Computed values

formula & symmetry & method & average electron effective mass [m_e] \\
\hline
cubic Cs$_{4}$IF$_{3}$ & Pm-3m, no. 221 & MVS & 0.49 \\
rhombohedral Li$_{2}$KSb & R-3m, no. 166 & LDA & 0.19 \\
MgCdPb2P4 & I-4 & r²SCAN & 0.04 \\
tetragonal SrBa$_{3}$Cl$_{4}$Br$_{4}$ & I4mm, no. 107 & r²SCAN & 0.78 \\